1. diamond cubic Si [Fd-3m], Ag on Si's site, charge -1, spin 1, about C3v symmetry, nucleus: Si with 3 Si at 2.32 to 2.35 Å and 1 Ag at 2.46 Å, 2.46 Å from the atom with the most spin, mean of 3 alike: HSE (remark: the ground state is unsure; the isotropic part lacks core polarization) isotropic HFCC of ²⁹Si -79.4 MHz, ²⁹Si dipolar hyperfine coupling T (A∥ = a<sub>iso</sub> + 2T) -17.4 MHz
2. 4H-silicon carbide [#186], interstitial hydrogen atom neighboring a missing silicon atom (H<sub>i</sub>–v<sub>Si</sub>), 4H polytype, charge -1, spin 1, on the hexagonal site of Si, about C3v symmetry, nucleus: Si with 4 C at 1.88 to 1.89 Å, 4.65 Å from the atom with the most spin, mean of 3 alike: PBEsol on HSE06 geometries (remark: the isotropic part lacks core polarization) isotropic HFCC of ²⁹Si -1.58 MHz, ²⁹Si dipolar hyperfine coupling T (A∥ = a<sub>iso</sub> + 2T) -0.31 MHz
3. beta-Si3N4 [P63/m], Ti on Si's site, charge -2, spin 1, about Cs symmetry, nucleus: Si with 4 N at 1.72 to 1.74 Å, 4.66 Å from the atom with the most spin: HSE (remark: the isotropic part lacks core polarization) isotropic HFCC of ²⁹Si -12.1 MHz, ²⁹Si dipolar hyperfine coupling T (A∥ = a<sub>iso</sub> + 2T) -0.67 MHz